a (001)-stacked superlattice of perovskite-structured SrTiO3 and SrZrO3 (repeating sequence of 1 then 1 cation planes, unstressed cell) was studied in DFT (LDA) (remark: not checked against measurements), where its energy relative to 0.5 perovskite SrTiO3 + 0.5 perovskite SrZrO3 equals 78.4 meV per formula unit.